Simulation summary

reaction Rh(acac)(cod)(g) + 21/2 O3(g) → Rh(s) + 11 CO2(g) + 2 CO(g) + 19/2 H2O(g), acac: acetylacetonate, cod: 1,5-cyclooctadiene / ωB97M-V with measured sublimation enthalpies (remark: this method missed its lab check) / reaction enthalpy at 298 K -86.68 eV
reaction Pt(acac)2(g) → Pt(s) + 3 C2H2(g) + 4 CO(g) + 4 H2(g), acac: acetylacetonate / ωB97M-V with measured sublimation enthalpies (remark: this method missed its lab check) / reaction enthalpy at 298 K 9.09 eV
conversion of 5 Ti(C₆H₆)₂ and 9 SiH₂Cl₂ gas molecules into one formula unit of solid Ti₅Si₃ plus 10 C₆H₆, 6 SiHCl₃ and 6 H₂ in the gas phase / ωB97M(2) with measured sublimation enthalpies and rev-vdW-DF2's formation energy of the solid (remark: the same calculation in ωB97M-V missed its lab check) / reaction enthalpy at 298 K -7.11 eV
the reaction 10 Ti(CH3)Cl3(g) + Si2Cl6(g) + 5 H2(g) → TiSi2(s) + 9 TiCl4(g) + 10 CH4(g) / ωB97M(2) with measured sublimation enthalpies and rev-vdW-DF2's formation energy of the solid (remark: the same calculation in ωB97M-V missed its lab check) / reaction enthalpy at 298 K -10.51 eV